Si vacancy with added 3 H near the interface of SiO2 on 4H-SiC(11-20), 2.3 Å into the 4H-SiC from interface 1 by HISS (remark: one site in one model; one charge is only metastable; the same calculation in HSE06 missed its lab check) => E(+1/0) − EV in terms of the 4H-SiC valence band edge -0.08 eV